Relaxed structures from a DFT study of Rh on Si's site at the perfect 60° dislocation in Si (Fd-3m)

They can include metastable forms and reference structures, such as a clean host or a free molecule. Learned potentials proposed many of the starting structures, and made any amorphous part.

The defect in the dipole's cell (RhSi575, charge -1), relaxed in r2SCAN:
576
Lattice="18.2425 -18.9558 -1.0481 21.6862 18.9558 0.6063 0 0 15.3992" pbc="T T T"
Si 17.635 -2.756 -0.055
Si 23.837 -0.386 -0.145
Si 25.972 0.471 -0.131
Si 19.807 -16.202 0.002
Si 15.471 -15.434 0.049
Si 22.096 -15.403 0.016
Si 15.485 -3.591 0.006
Si 22.116 -3.552 -0.022
Si 24.324 -2.725 0.004
Si 15.629 -13.081 0.12
Si 22.268 -13.034 0.066
Si 17.836 -12.251 0.078
Si 24.544 -12.271 0.11
Si 17.888 -9.89 0.099
Si 24.593 -9.875 0.11
Si 20.099 -9.084 0.079
Si 13.505 -6.825 0.136
Si 20.052 -6.719 0.051
Si 26.845 -6.646 0.131
Si 15.646 -5.944 0.082
Si 22.264 -5.919 0.054
Si 11.302 -3.173 0.138
Si 13.545 -9.142 0.16
Si 26.85 -9.074 0.172
Si 29.097 -5.755 0.196
Si 29.098 -3.301 0.157
Si 11.348 -9.87 0.322
Si 10.894 -0.925 0.329
Si 31.535 -2.631 0.35
Si 9.13 -6.136 0.469
Si 38.785 -0.425 0.51
Si 32.202 -0.318 0.459
Si 34.482 0.399 0.516
Si 6.914 -6.771 0.584
Si 9.146 -3.852 0.578
Si 4.989 -2.747 0.746
Si 34.938 2.734 0.705
Si 30.8 3.852 0.807
Si 33.036 6.782 0.847
Si 5.431 -0.412 0.961
Si 7.707 0.309 1.033
Si 1.137 0.409 0.968
Si 30.832 6.14 0.971
Si 8.396 2.619 1.129
Si 28.6 9.884 1.114
Si 29.002 1.076 1.239
Si 10.844 3.289 1.343
Si 10.843 5.742 1.299
Si 26.465 6.829 1.316
Si 13.09 9.059 1.321
Si 26.408 9.141 1.296
Si 24.307 13.059 1.343
Si 17.689 5.912 1.441
Si 24.327 5.935 1.396
Si 13.098 6.633 1.365
Si 19.901 6.707 1.439
Si 19.844 9.07 1.403
Si 15.347 9.859 1.378
Si 22.057 9.873 1.377
Si 22.099 12.233 1.391
Si 15.392 12.254 1.375
Si 17.666 13.019 1.413
Si 24.458 15.413 1.411
Si 15.637 2.728 1.506
Si 28.629 3.375 1.459
Si 17.848 3.547 1.533
Si 17.828 15.389 1.461
Si 20.115 16.186 1.47
Si 22.406 2.771 1.597
Si 24.583 3.596 1.592
Si 13.982 -0.453 1.678
Si 20.562 -0.4 1.749
Si 16.121 0.39 1.674
Si 27.209 -0.253 1.813
Si 22.741 0.42 1.775
Si 18.738 -15.4 1.939
Si 18.767 -3.561 1.886
Si 14.382 -2.803 1.926
Si 20.952 -2.751 1.881
Si 16.494 -16.235 1.963
Si 18.921 -13.039 1.994
Si 21.162 -12.237 1.991
Si 21.219 -9.868 2.003
Si 16.793 -9.095 2.029
Si 23.458 -9.076 2.024
Si 16.741 -6.741 2.008
Si 23.426 -6.694 1.99
Si 18.925 -5.923 1.968
Si 25.661 -5.871 2.031
Si 12.37 -3.9 2.042
Si 25.559 -3.48 1.958
Si 27.8 -2.578 2.017
Si 14.568 -12.259 2.053
Si 14.609 -9.922 2.083
Si 27.975 -9.923 2.115
Si 30.229 -6.621 2.144
Si 12.441 -6.18 2.113
Si 32.518 -5.88 2.247
Si 10.243 -9.147 2.282
Si 32.633 -3.492 2.283
Si 34.98 -2.759 2.345
Si 31.139 0.732 2.267
Si 10.237 -6.852 2.353
Si 35.479 -0.424 2.439
Si 5.866 -5.964 2.539
Si 8.125 -2.951 2.54
Si 37.752 0.381 2.452
Si 5.939 -3.638 2.639
Si 33.947 3.626 2.64
Si 31.751 2.949 2.678
Si 10.846 -0.896 2.775
Si 34.048 5.953 2.751
Si 2.185 -0.401 2.892
Si 4.473 0.404 2.93
Si 29.711 6.868 2.917
Si 8.567 -0.669 2.954
Si 4.945 2.742 2.988
Si 29.707 9.16 3.003
Si 7.295 3.464 3.057
Si 7.418 5.855 3.092
Si 27.629 5.867 3.093
Si 9.709 6.597 3.2
Si 11.964 9.901 3.227
Si 25.323 9.918 3.222
Si 12.155 2.624 3.325
Si 14.293 5.876 3.312
Si 23.214 6.717 3.321
Si 16.487 9.07 3.313
Si 23.148 9.071 3.293
Si 18.727 9.856 3.327
Si 18.775 12.225 3.334
Si 25.35 12.248 3.255
Si 21.017 13.025 3.327
Si 14.405 3.493 3.392
Si 21.027 5.914 3.369
Si 16.529 6.69 3.352
Si 21.188 15.387 3.384
Si 23.433 16.216 3.365
Si 12.692 0.305 3.505
Si 19.019 2.749 3.477
Si 25.875 2.913 3.508
Si 21.208 3.555 3.471
Si 17.232 -0.422 3.64
Si 19.397 0.401 3.642
Rh 28.049 3.69 3.636
Si 23.967 -0.365 3.716
Si 26.129 0.551 3.74
Si 22.125 -3.544 3.825
Si 17.639 -2.767 3.8
Si 19.807 -16.198 3.851
Si 15.427 -15.433 3.895
Si 22.093 -15.396 3.864
Si 22.266 -13.03 3.914
Si 17.829 -12.254 3.926
Si 17.885 -9.892 3.947
Si 20.098 -9.084 3.926
Si 20.053 -6.717 3.897
Si 15.637 -5.96 3.937
Si 22.267 -5.915 3.901
Si 15.491 -3.603 3.851
Si 11.221 -2.999 3.852
Si 24.342 -2.723 3.855
Si 15.616 -13.079 3.959
Si 24.542 -12.268 3.957
Si 24.591 -9.875 3.957
Si 13.527 -9.192 4.039
Si 26.848 -9.076 4.019
Si 13.507 -6.878 4.04
Si 26.839 -6.651 3.978
Si 29.089 -5.761 4.04
Si 29.077 -3.311 3.995
Si 11.318 -9.92 4.174
Si 31.496 -2.636 4.189
Si 32.022 -0.293 4.207
Si 9.134 -6.101 4.306
Si 34.371 0.417 4.325
Si 6.921 -6.766 4.431
Si 9.136 -3.802 4.403
Si 38.795 -0.431 4.359
Si 34.871 2.747 4.549
Si 30.476 3.779 4.485
Si 5.015 -2.749 4.613
Si 32.974 6.724 4.706
Si 1.125 0.416 4.809
Si 30.756 6.06 4.803
Si 5.532 -0.424 4.852
Si 7.877 0.288 4.971
Si 8.432 2.624 4.991
Si 26.487 6.738 5.016
Si 28.602 9.88 4.957
Si 26.423 9.078 5.088
Si 10.86 3.297 5.202
Si 10.85 5.747 5.153
Si 24.328 5.916 5.235
Si 13.102 6.635 5.216
Si 13.091 9.06 5.172
Si 15.348 9.859 5.229
Si 22.058 9.871 5.223
Si 22.102 12.232 5.242
Si 15.392 12.253 5.226
Si 24.313 13.056 5.201
Si 24.513 3.562 5.321
Si 17.685 5.906 5.291
Si 19.9 6.702 5.288
Si 19.845 9.067 5.253
Si 17.667 13.015 5.261
Si 17.83 15.382 5.308
Si 24.474 15.412 5.274
Si 20.114 16.182 5.317
Si 15.625 2.725 5.351
Si 22.351 2.75 5.4
Si 17.843 3.539 5.377
Si 13.849 -0.503 5.499
Si 16.017 0.375 5.506
Si 20.565 -0.414 5.576
Si 22.73 0.405 5.576
Si 28.605 2.695 5.617
Si 18.766 -3.573 5.737
Si 20.949 -2.762 5.728
Si 27.235 -0.343 5.735
Si 16.481 -16.232 5.796
Si 18.73 -15.404 5.784
Si 18.915 -13.044 5.841
Si 21.157 -12.243 5.841
Si 23.413 -6.71 5.84
Si 18.928 -5.932 5.818
Si 12.292 -3.741 5.805
Si 25.536 -3.519 5.811
Si 14.379 -2.813 5.762
Si 14.567 -12.283 5.904
Si 14.615 -9.956 5.94
Si 21.212 -9.875 5.853
Si 16.79 -9.101 5.878
Si 23.451 -9.089 5.873
Si 16.744 -6.745 5.857
Si 12.383 -6.068 5.929
Si 25.648 -5.899 5.884
Si 27.779 -2.657 5.881
Si 27.975 -9.917 5.965
Si 30.227 -6.612 5.993
Si 10.231 -9.155 6.126
Si 32.517 -5.868 6.091
Si 32.634 -3.474 6.121
Si 10.217 -6.851 6.192
Si 34.981 -2.753 6.184
Si 35.446 -0.414 6.239
Si 31.364 0.647 6.238
Si 37.736 0.384 6.277
Si 5.884 -5.963 6.392
Si 8.187 -2.952 6.412
Si 5.983 -3.632 6.502
Si 31.553 2.983 6.458
Si 33.812 3.636 6.457
Si 29.113 0.696 6.641
Si 34.039 5.949 6.6
Si 2.162 -0.396 6.72
Si 4.433 0.416 6.739
Si 4.945 2.747 6.829
Si 29.699 6.824 6.778
Si 29.695 9.128 6.849
Si 8.77 -0.727 6.911
Si 7.296 3.479 6.897
Si 7.417 5.865 6.936
Si 27.502 6.129 7.01
Si 9.709 6.604 7.048
Si 25.35 9.869 7.046
Si 23.156 9.072 7.137
Si 11.964 9.907 7.076
Si 25.373 12.216 7.091
Si 12.159 2.593 7.183
Si 14.402 3.483 7.245
Si 14.289 5.868 7.163
Si 21.035 5.909 7.214
Si 16.525 6.685 7.201
Si 23.223 6.719 7.158
Si 16.485 9.065 7.162
Si 18.724 9.854 7.175
Si 18.772 12.223 7.184
Si 21.012 13.022 7.174
Si 21.18 15.383 7.23
Si 23.417 16.221 7.204
Si 19.018 2.747 7.323
Si 25.534 2.769 7.3
Si 21.208 3.548 7.31
Si 27.551 3.857 7.288
Si 12.757 0.278 7.427
Si 17.228 -0.419 7.455
Si 19.406 0.398 7.469
Si 17.63 -2.763 7.642
Si 23.822 -0.414 7.552
Si 25.96 0.425 7.569
Si 19.808 -16.202 7.695
Si 15.402 -15.432 7.719
Si 22.097 -15.403 7.713
Si 20.045 -6.728 7.75
Si 15.48 -3.599 7.704
Si 22.105 -3.567 7.676
Si 24.313 -2.751 7.703
Si 15.614 -13.085 7.812
Si 22.268 -13.035 7.763
Si 17.825 -12.257 7.774
Si 24.544 -12.273 7.809
Si 17.88 -9.896 7.796
Si 24.592 -9.878 7.808
Si 20.093 -9.091 7.776
Si 13.496 -6.836 7.835
Si 26.841 -6.652 7.83
Si 15.638 -5.953 7.781
Si 22.256 -5.932 7.753
Si 11.299 -3.179 7.837
Si 13.53 -9.156 7.861
Si 26.849 -9.077 7.872
Si 29.095 -5.76 7.898
Si 29.089 -3.306 7.857
Si 11.33 -9.889 8.024
Si 31.534 -2.627 8.048
Si 10.894 -0.93 8.027
Si 9.127 -6.146 8.168
Si 38.782 -0.426 8.202
Si 32.238 -0.318 8.157
Si 34.498 0.402 8.214
Si 6.913 -6.792 8.286
Si 9.144 -3.86 8.277
Si 4.99 -2.749 8.443
Si 34.836 2.753 8.351
Si 30.747 3.823 8.551
Si 33.003 6.76 8.556
Si 5.432 -0.412 8.659
Si 7.708 0.309 8.732
Si 1.135 0.409 8.663
Si 30.789 6.111 8.674
Si 8.399 2.619 8.829
Si 28.597 9.857 8.814
Si 29.046 0.866 9.023
Si 10.847 3.289 9.044
Si 10.844 5.743 8.998
Si 26.447 6.799 8.994
Si 13.09 9.06 9.02
Si 26.401 9.119 8.987
Si 24.31 13.052 9.025
Si 17.688 5.91 9.137
Si 24.301 5.928 9.095
Si 13.099 6.633 9.065
Si 19.902 6.705 9.13
Si 19.846 9.068 9.098
Si 15.347 9.861 9.077
Si 22.059 9.871 9.067
Si 22.101 12.231 9.086
Si 15.39 12.258 9.073
Si 17.665 13.02 9.11
Si 24.459 15.408 9.102
Si 15.635 2.726 9.203
Si 28.638 3.126 9.159
Si 17.846 3.545 9.226
Si 24.455 3.575 9.218
Si 17.827 15.39 9.156
Si 20.114 16.186 9.167
Si 22.308 2.743 9.271
Si 13.98 -0.457 9.376
Si 20.542 -0.415 9.446
Si 16.12 0.387 9.371
Si 27.154 -0.315 9.542
Si 22.717 0.401 9.466
Si 16.472 -16.233 9.626
Si 18.723 -15.402 9.619
Si 18.758 -3.57 9.584
Si 14.379 -2.808 9.624
Si 20.942 -2.764 9.58
Si 18.917 -13.042 9.687
Si 14.565 -12.263 9.75
Si 21.158 -12.242 9.688
Si 21.213 -9.874 9.701
Si 16.79 -9.1 9.727
Si 23.452 -9.086 9.723
Si 16.736 -6.746 9.707
Si 23.416 -6.707 9.69
Si 18.92 -5.931 9.667
Si 25.65 -5.892 9.733
Si 12.366 -3.906 9.741
Si 25.539 -3.51 9.661
Si 27.777 -2.623 9.728
Si 14.606 -9.926 9.782
Si 27.975 -9.923 9.816
Si 30.229 -6.62 9.846
Si 12.434 -6.189 9.813
Si 32.519 -5.877 9.946
Si 10.233 -9.164 9.989
Si 32.636 -3.488 9.981
Si 34.983 -2.757 10.041
Si 31.202 0.693 10.008
Si 10.229 -6.864 10.054
Si 35.491 -0.424 10.137
Si 37.758 0.38 10.148
Si 5.866 -5.965 10.235
Si 8.126 -2.951 10.237
Si 5.939 -3.638 10.336
Si 33.941 3.616 10.347
Si 31.741 2.941 10.416
Si 10.848 -0.895 10.472
Si 34.045 5.945 10.451
Si 2.183 -0.403 10.586
Si 4.472 0.405 10.627
Si 8.568 -0.669 10.652
Si 4.945 2.742 10.685
Si 29.712 6.826 10.652
Si 29.695 9.129 10.714
Si 7.295 3.464 10.755
Si 7.418 5.855 10.791
Si 27.546 6.048 10.917
Si 9.709 6.597 10.899
Si 11.965 9.901 10.927
Si 25.312 9.934 10.904
Si 25.345 12.259 10.942
Si 12.159 2.625 11.026
Si 14.294 5.876 11.011
Si 16.531 6.689 11.05
Si 23.199 6.723 11.019
Si 16.489 9.07 11.011
Si 23.141 9.078 10.99
Si 18.729 9.856 11.024
Si 18.776 12.226 11.031
Si 21.018 13.025 11.023
Si 14.41 3.494 11.094
Si 27.637 3.729 11.149
Si 21.014 5.915 11.068
Si 21.188 15.387 11.08
Si 23.434 16.213 11.057
Si 12.693 0.305 11.203
Si 19.001 2.749 11.181
Si 25.556 2.796 11.165
Si 21.182 3.557 11.176
Si 17.228 -0.423 11.34
Si 19.391 0.401 11.342
Si 23.917 -0.391 11.423
Si 19.797 -16.199 11.538
Si 22.111 -3.555 11.526
Si 17.639 -2.766 11.5
Si 26.078 0.487 11.457
Si 15.46 -15.433 11.58
Si 22.086 -15.397 11.557
Si 22.264 -13.031 11.612
Si 17.835 -12.253 11.622
Si 17.886 -9.892 11.645
Si 20.098 -9.086 11.625
Si 20.05 -6.721 11.597
Si 15.641 -5.956 11.637
Si 22.263 -5.923 11.602
Si 15.492 -3.6 11.55
Si 11.224 -2.996 11.55
Si 24.325 -2.739 11.556
Si 15.626 -13.078 11.653
Si 24.54 -12.269 11.656
Si 24.59 -9.876 11.657
Si 13.542 -9.181 11.741
Si 26.847 -9.078 11.721
Si 13.513 -6.87 11.74
Si 26.839 -6.653 11.68
Si 29.09 -5.764 11.744
Si 29.078 -3.313 11.703
Si 11.337 -9.903 11.88
Si 31.505 -2.642 11.896
Si 32.062 -0.307 11.948
Si 9.138 -6.094 12.006
Si 34.402 0.408 12.036
Si 6.924 -6.754 12.129
Si 9.138 -3.796 12.102
Si 38.797 -0.43 12.059
Si 34.922 2.735 12.234
Si 5.013 -2.746 12.308
Si 30.797 3.789 12.426
Si 33.012 6.745 12.415
Si 5.53 -0.421 12.549
Si 1.126 0.413 12.508
Si 30.799 6.087 12.539
Si 7.876 0.29 12.669
Si 8.43 2.626 12.69
Si 28.601 9.894 12.664
Si 26.422 6.874 12.795
Si 26.393 9.179 12.81
Si 10.86 3.297 12.902
Si 10.851 5.747 12.853
Si 24.302 5.945 12.944
Si 13.104 6.635 12.916
Si 13.093 9.06 12.871
Si 15.35 9.859 12.928
Si 22.056 9.875 12.925
Si 22.1 12.236 12.941
Si 15.395 12.253 12.924
Si 24.31 13.061 12.897
Si 17.684 5.908 12.992
Si 19.898 6.704 12.992
Si 19.843 9.07 12.954
Si 17.669 13.016 12.96
Si 17.832 15.383 13.006
Si 24.472 15.416 12.97
Si 20.116 16.183 13.015
Si 15.629 2.728 13.057
Si 22.315 2.76 13.118
Si 28.726 3.023 13.082
Si 17.849 3.542 13.09
Si 24.462 3.592 13.079
Si 13.851 -0.499 13.2
Si 16.018 0.379 13.208
Si 20.555 -0.41 13.28
Si 22.716 0.415 13.289
Si 18.767 -3.568 13.439
Si 20.949 -2.758 13.431
Si 27.254 -0.296 13.446
Si 16.498 -16.234 13.495
Si 18.74 -15.404 13.482
Si 18.918 -13.043 13.541
Si 21.159 -12.241 13.541
Si 23.419 -6.702 13.542
Si 18.932 -5.927 13.518
Si 12.296 -3.733 13.505
Si 25.547 -3.499 13.514
Si 14.384 -2.807 13.463
Si 14.597 -12.272 13.604
Si 14.631 -9.946 13.641
Si 21.215 -9.872 13.553
Si 16.802 -9.093 13.578
Si 23.454 -9.084 13.574
Si 16.749 -6.738 13.558
Si 12.39 -6.058 13.629
Si 25.654 -5.885 13.585
Si 27.794 -2.622 13.584
Si 27.975 -9.918 13.665
Si 30.23 -6.615 13.694
Si 10.243 -9.137 13.827
Si 32.52 -5.874 13.793
Si 32.638 -3.483 13.826
Si 10.224 -6.836 13.893
Si 34.984 -2.757 13.886
Si 31.349 0.671 13.947
Si 35.457 -0.419 13.954
Si 37.744 0.383 13.983
Si 5.882 -5.95 14.09
Si 8.188 -2.947 14.111
Si 5.982 -3.622 14.2
Si 29.076 0.942 14.184
Si 34.011 3.629 14.203
Si 31.83 2.952 14.278
Si 34.08 5.955 14.304
Si 2.162 -0.396 14.422
Si 4.432 0.415 14.439
Si 4.937 2.748 14.526
Si 29.713 6.856 14.492
Si 8.771 -0.723 14.61
Si 7.291 3.479 14.595
Si 7.415 5.865 14.636
Si 29.706 9.155 14.554
Si 27.496 6.211 14.72
Si 9.708 6.603 14.748
Si 23.15 9.082 14.844
Si 11.965 9.905 14.776
Si 25.333 9.913 14.777
Si 25.364 12.249 14.803
Si 12.159 2.595 14.884
Si 14.402 3.484 14.947
Si 27.599 3.94 14.88
Si 14.29 5.869 14.864
Si 21.031 5.915 14.923
Si 16.526 6.686 14.903
Si 23.214 6.73 14.879
Si 16.486 9.066 14.862
Si 18.724 9.856 14.877
Si 18.772 12.225 14.884
Si 21.012 13.024 14.876
Si 21.18 15.385 14.931
Si 23.418 16.22 14.906
Si 19.035 2.755 15.041
Si 25.591 2.827 15.012
Si 12.758 0.281 15.128
Si 21.229 3.558 15.051
Si 17.231 -0.412 15.158
Si 19.409 0.405 15.177
